Computed values

Pd5CuSn2 [Pbam], neutral Sn vacancy, 32-atom cell, from the pure elements | r²SCAN | ΔEf 2.1 eV
IrRuMgGe [F-43m, No. 216], neutral Ru_Ir, 32-atom cell, chemical potentials of the pure elements | PBEsol | ΔEf 0.6 eV
SnNiIn [F-43m, No. 216], neutral In_Ni, 24-atom cell, chemical potentials of the pure elements | PBEsol | ΔEf 1.9 eV
Co6Mn5Ge [Immm, No. 71], neutral Ge_Mn (site 2 of 3), 24-atom cell, chemical potentials of the pure elements | r²SCAN | ΔEf -0.1 eV
BaCaSb [P4/nmm], neutral Ba-on-Ca antisite, 24-atom cell, from the pure elements | PBEsol | ΔEf 0.5 eV
K2Pb2Ge2O7 [P-3], neutral O vacancy (2-fold site), 26-atom cell, from the pure elements | SevenNet-l3i5 (machine-learned potential) | ΔEf 3.7 eV
Ga2Rh4La3 [C2/m, No. 12], neutral V_Rh (next to 3 Ga, 4 La and 3 Rh), 27-atom cell, chemical potentials of the pure elements | PBEsol | ΔEf 1.2 eV
Mo3WS2Te6 [Cm, No. 8], neutral V_Mo (site 3 of 3), 24-atom cell, chemical potentials of the pure elements | r²SCAN+rVV10 | ΔEf 3.3 eV
MoW3S4Se2Te2 [P3m1, No. 156], neutral V_Mo, 48-atom cell, chemical potentials of the pure elements | r²SCAN+rVV10 (remark: doubtful: it includes the strain energy of another functional's geometry) | ΔEf 6.5 eV
Y3Ir2In4 [P-6], neutral H interstitial, 27-atom cell, from the pure elements | r²SCAN+SOC | ΔEf -0.4 eV
SnHf2Pb3O9 [P3m1, No. 156], neutral V_Hf (site 1 of 2), 30-atom cell, chemical potentials of the pure elements | SCAN+rVV10 (remark: doubtful: it includes the strain energy of another functional's geometry) | ΔEf 16.5 eV
antimony phosphide (SbP) [P-1, No. 2], neutral P_Sb, P-rich case, periodic cell with 36 atoms | LDA (remark: doubtful: it includes the strain energy of another functional's geometry) | ΔEf 0.5 eV
ordered GaAs0.4Sb0.6 [Cm, No. 8], neutral As_Sb (site 1 of 3), 30-atom cell, chemical potentials of the pure elements | PBEsol (remark: doubtful: it relaxed to a cell whose proportions differ from the given one's by over 8%) | ΔEf -0.4 eV
MoNbTa2Se8 [Imm2, No. 44], neutral V_Se (site 4 of 4), 24-atom cell, chemical potentials of the pure elements | SevenNet-0 (machine-learned potential) (remark: doubtful: it includes the strain energy of another functional's geometry) | ΔEf 2.3 eV
Al5In2AsSb6 [Imm2, No. 44], neutral As_In (next to 2 As and 2 Sb), 28-atom cell, chemical potentials of the pure elements | PBEsol | ΔEf 1.4 eV
Al8AgNi6Pt [Cmmm, No. 65], neutral V_Ni (site 2 of 3), 32-atom cell, chemical potentials of the pure elements | HSE06 (remark: doubtful: it includes the strain energy of another functional's geometry) | ΔEf 1.1 eV
spinel mercury indium sulfide, neutral S_Hg, 28-atom cell, chemical potentials of the pure elements | r²SCAN+D4+SOC | ΔEf 2.0 eV
Al6CuNi4Pt [P4mm, No. 99], neutral V_Ni (site 3 of 4), 24-atom cell, chemical potentials of the pure elements | r²SCAN | ΔEf 1.1 eV
Al3Pd2Y [P6/mmm, No. 191], neutral Pd_Al, 54-atom cell, chemical potentials of the pure elements | MACE-MPA-0 (machine-learned potential) | ΔEf -0.3 eV
Sn2GeSi3N8 [R3m], neutral Si vacancy, 28-atom cell, from the pure elements | HSE06 (remark: doubtful: it includes the strain energy of another functional's geometry) | ΔEf 9.9 eV
Sn4Ag [C2/m, No. 12], neutral V_Sn, Sn-rich case, periodic cell with 30 atoms | PBEsol | ΔEf 0.7 eV
Mg2ScZn [F-43m], neutral Sc vacancy, 32-atom cell, from the pure elements | LDA (remark: doubtful) | ΔEf -0.1 eV
Nb4GeSe8 [P-1, No. 2], neutral Ge_Nb (site 1 of 2), 26-atom cell, chemical potentials of the pure elements | SevenNet-l3i5 (machine-learned potential) (remark: doubtful: it includes the strain energy of another functional's geometry) | ΔEf 3.4 eV
HfPbTl2S4 [C2/c, No. 15], neutral V_Tl, 32-atom cell, chemical potentials of the pure elements | MACE-MPA-0 (machine-learned potential) | ΔEf 0.6 eV
CoNb4As [P4/mcc, No. 124], neutral As_Nb, 24-atom cell, chemical potentials of the pure elements | r²SCAN | ΔEf 0.4 eV
Rh3In4 [R-3m], neutral Rh vacancy (14-fold site), 28-atom cell, Rh-rich | PBEsol | ΔEf 0.9 eV
NiPt2HfSi4 [Pm, No. 6], neutral Hf_Ni, 32-atom cell, chemical potentials of the pure elements | PBEsol | ΔEf 0.7 eV
Zn2PBr [P-4m2, No. 115], neutral V_Br, 32-atom cell, chemical potentials of the pure elements | HSE06 (remark: doubtful: it includes the strain energy of another functional's geometry) | ΔEf 3.7 eV
ordered SnS1.25Te0.75 [Pm, No. 6], neutral V_Sn (site 2 of 4), 24-atom cell, chemical potentials of the pure elements | SG4 (remark: doubtful: it includes the strain energy of another functional's geometry) | ΔEf 1.9 eV
AlZnMg6 [P3m1, No. 156], neutral Zn_Mg (site 2 of 2), 72-atom cell, chemical potentials of the pure elements | r²SCAN | ΔEf 0.1 eV
Ga3ZnZr2 [R-3m, No. 166], neutral V_Zr, 24-atom cell, chemical potentials of the pure elements | r²SCAN | ΔEf 2.2 eV
NbRhCo4 [F-43m], neutral N interstitial, 24-atom cell, from the pure elements | vdW-DF2 (remark: doubtful: it includes the strain energy of another functional's geometry) | ΔEf 1.8 eV